loss of one N(CH3)2 ligand from Al(N(CH3)2)2(Cp)* to give Al(N(CH3)2)(Cp)* and N(CH3)2* on the Al/Ni termination of NiAl(110)
functional: rev-vdW-DF2
remark: this method missed its lab check
Ea from the adsorbed reactant: 0.68 eV
Ea,app (from the gas-phase reactant): -1.82 eV

dissociation of adsorbed N2 into 2 adsorbed N atoms on Rh(111)
functional: RPBE//rev-vdW-DF2
Ea from the adsorbed reactant: 2.58 eV
Ea,app (from the gas-phase reactant): 2.37 eV

the reaction Ni(CO)3* → Ni(CO)2* + CO* on Ni-terminated δ-Ni2Si(100) (axes b < a < c)
functional: r2SCAN+rVV10//rev-vdW-DF2
remark: the same calculation in rev-vdW-DF2 missed its lab check
Ea from the adsorbed reactant: 0.46 eV

ligand-dissociation step Ru(cyclo[CH2CHCHCHCHCH])(C6H6)* ⟶ Ru(C6H6)* + cyclo[CH2CHCHCHCHCH]* at the Ru(10-15) surface
functional: r2SCAN+rVV10//rev-vdW-DF2
remark: the same calculation in rev-vdW-DF2 missed its lab check
Ea from the adsorbed reactant: 0.54 eV

reaction TiI(a) → Ti(a) + I(a) on Ti5Si3(0001) with a mixed Si/Ti termination
functional: r2SCAN+rVV10//rev-vdW-DF2
remark: the same calculation in rev-vdW-DF2 missed its lab check; run without spin, with rev-vdW-DF2's change with spin added; the saddle has no imaginary mode on a rigid slab
Ea from the adsorbed reactant: 0.12 eV

the reaction cyclo[C(CH)CHCHCHCH]* → cyclo[C(C)CHCHCHCH]* + H* on Ir(211)
functional: r2SCAN+rVV10//rev-vdW-DF2
remark: the same calculation in rev-vdW-DF2 missed its lab check
Ea from the adsorbed reactant: 0.35 eV

Al–Br scission in adsorbed Al(CH3CH(CH2)CH3)3Br yielding surface-bound Al(CH3CH(CH2)CH3)3 and Br fragments on Al-terminated γ-TiAl(110)
functional: optB88-vdW//rev-vdW-DF2
remark: the same calculation in rev-vdW-DF2 missed its lab check; only an estimate, as no saddle converged
Ea from the adsorbed reactant: 0.37 eV

CHNC(CH3)NC(a) → CNC(CH3)NC(a) + H(a) on the Ni(111) facet
functional: optB88-vdW//rev-vdW-DF2
remark: the same calculation in rev-vdW-DF2 missed its lab check
Ea from the adsorbed reactant: 0.22 eV

isomerization of the cyclic adsorbate cyclo[CCCH2CHCHCHCHCH]* to ring-opened CH2CHCHCHCHCHCC* on Cu(111)
functional: optB88-vdW//rev-vdW-DF2
remark: the same calculation in rev-vdW-DF2 missed its lab check
Ea from the adsorbed reactant: 0.66 eV

surface reaction cyclo[C(CH2CH3)(SiCl3)CHCHCHCH](ads) → cyclo[C(CH2CH3)(SiCl2)CHCHCHCH](ads) + Cl(ads) on NiSi(111) with mixed Ni/Si termination
functional: optB88-vdW//rev-vdW-DF2
remark: the same calculation in rev-vdW-DF2 missed its lab check
Ea from the adsorbed reactant: 1.22 eV
Ea,app (from the gas-phase reactant): -0.53 eV

HCl* → Cl* + H* on the Si-terminated C49-TiSi2(021) surface (a < c < b)
functional: rev-vdW-DF2
remark: this method missed its lab check
Ea from the adsorbed reactant: 0.05 eV
Ea,app (from the gas-phase reactant): -0.19 eV

the reaction MoCpN(CO)* → MoCpN* + CO* on Mo(110)
functional: r2SCAN+rVV10//rev-vdW-DF2
remark: the same calculation in rev-vdW-DF2 missed its lab check
Ea from the adsorbed reactant: 0.92 eV

the reaction CH3N* → CH3* + N* on Al-terminated Al3Ti(110)
functional: optB88-vdW//rev-vdW-DF2
remark: the same calculation in rev-vdW-DF2 missed its lab check
Ea from the adsorbed reactant: 1.78 eV

reaction B2* → 2 B* on Ru/Si-terminated CsCl-type RuSi(110)
functional: optB88-vdW//rev-vdW-DF2
remark: the same calculation in rev-vdW-DF2 missed its lab check
Ea from the adsorbed reactant: 0.61 eV

ligand-loss step Al(N(CH3)2)3F(ad) → Al(N(CH3)2)2F(ad) + N(CH3)2(ad) on the Al/Rh-terminated RhAl(110) slab
functional: rev-vdW-DF2
remark: this method missed its lab check; DFT didn't follow the whole path
Ea from the adsorbed reactant: 0.46 eV

TaBr* → Ta* + Br* on Al-terminated Al3Ta(110)
functional: optB88-vdW//rev-vdW-DF2
remark: the same calculation in rev-vdW-DF2 missed its lab check
Ea from the adsorbed reactant: 0.86 eV

conversion of the ring species cyclo[CH2CH2CH2CH2CHCH]* to cyclo[CH2CH2CH2CHCHCH]* with release of H* onto Co(0001)
functional: r2SCAN+rVV10//rev-vdW-DF2
remark: the same calculation in rev-vdW-DF2 missed its lab check
Ea from the adsorbed reactant: 0.39 eV
Ea,app (from the gas-phase reactant): -0.90 eV

the reaction Si2H6* → SiH3SiH2* + H* on Si-terminated TiSi(210) (axes b < c < a)
functional: r2SCAN+rVV10//rev-vdW-DF2
remark: the same calculation in rev-vdW-DF2 missed its lab check; an adsorbate has partly split; the barrier may be far too high, as the path may not begin at the reactant's lowest pose
Ea from the adsorbed reactant: 0.59 eV

the reaction CH3CH2CH2CH3* → CH3CH2CH2CH2* + H* on Co/Si-terminated CoSi(100)
functional: RPBE//rev-vdW-DF2
remark: the barrier may be too low, as DFT didn't follow the whole path; the reactant is unbound in this method, so this means little
Ea from the adsorbed reactant: 0.90 eV

the reaction SiF2N(CH3)2* → SiFN(CH3)2* + F* on Si-terminated IrSi(011) (axes b < a < c)
functional: RPBE//rev-vdW-DF2
Ea from the adsorbed reactant: 0.75 eV

dissociation of adsorbed C2H4 into 2 adsorbed CH2 on the Si-terminated Mo3Si(110) surface
functional: optB88-vdW//rev-vdW-DF2
remark: the same calculation in rev-vdW-DF2 missed its lab check
Ea from the adsorbed reactant: 0.94 eV
Ea,app (from the gas-phase reactant): 0.18 eV

*TiHNCl → *TiNCl + *H on the N/Ti-terminated TiN(100) facet
functional: r2SCAN+rVV10//rev-vdW-DF2
remark: the same calculation in rev-vdW-DF2 missed its lab check
Ea from the adsorbed reactant: 1.73 eV

transfer of one oxygen atom from adsorbed MoO2Br to the Mo/N-terminated β-Mo2N(001) surface to leave adsorbed MoOBr
functional: optB88-vdW//rev-vdW-DF2
remark: the same calculation in rev-vdW-DF2 missed its lab check
Ea from the adsorbed reactant: 0.99 eV

Si2H6(a) → SiH3SiH2(a) + H(a) on the W(110) facet
functional: rev-vdW-DF2
remark: this method missed its lab check; an adsorbate has partly split; it probably has a faster way to split; further bonds break past the saddle
Ea from the adsorbed reactant: 0.03 eV

dissociation of Ta(NH)F4* into TaNF4* and H* on N-terminated ε-TaN(10-11)
functional: RPBE//rev-vdW-DF2
Ea from the adsorbed reactant: 1.19 eV

surface step Co(NO)(ads) → Co(ads) + NO(ads) on CoSi2(111) with Si termination
functional: optB88-vdW//rev-vdW-DF2
remark: the same calculation in rev-vdW-DF2 missed its lab check; an earlier saddle may be higher
Ea from the adsorbed reactant: 1.49 eV

the reaction Al(CH2CHCH2)(N(CH3)2)* → Al(CH2CHCH2)* + N(CH3)2* on Al/Co-terminated CoAl(110)
functional: RPBE//rev-vdW-DF2
Ea from the adsorbed reactant: 0.88 eV

bond cleavage in adsorbed MoOCl4 yielding MoOCl3* + Cl* on the Mo/Si termination of tetragonal MoSi2(110)
functional: rev-vdW-DF2
remark: this method missed its lab check; it probably has a faster way to split
Ea from the adsorbed reactant: 0.13 eV
Ea,app (from the gas-phase reactant): -4.82 eV

the reaction cyclo[C(CHC)CCHCHCH]* → cyclo[C(CHC)CCCHCH]* + H* on Al-terminated RuAl(100)
functional: r2SCAN+rVV10//rev-vdW-DF2
remark: the same calculation in rev-vdW-DF2 missed its lab check
Ea from the adsorbed reactant: 1.42 eV

reaction Pt(CH3)2(cod)* → Pt(CH3)(cod)* + CH3* on Si-terminated PtSi(011) (axes b < a < c), cod: 1,5-cyclooctadiene
functional: r2SCAN+rVV10//rev-vdW-DF2
remark: the same calculation in rev-vdW-DF2 missed its lab check; it probably has a faster way to split; DFT didn't follow the whole path
Ea from the adsorbed reactant: 0.42 eV
Ea,app (from the gas-phase reactant): -2.07 eV

reaction cyclo[CH(Si)CHCHCHCH]* → (Cp)* + Si* on Si-terminated NiSi2(111)
functional: rev-vdW-DF2
remark: this method missed its lab check
Ea from the adsorbed reactant: 0.83 eV

decomposition of surface-bound SiH3OCH3 to surface-bound CH3O and SiH3 on silicon-terminated NbSi2(10-12)
functional: optB88-vdW//rev-vdW-DF2
remark: the same calculation in rev-vdW-DF2 missed its lab check; the barrier may be too low, as DFT didn't follow the whole path
Ea from the adsorbed reactant: 0.23 eV
Ea,app (from the gas-phase reactant): -0.77 eV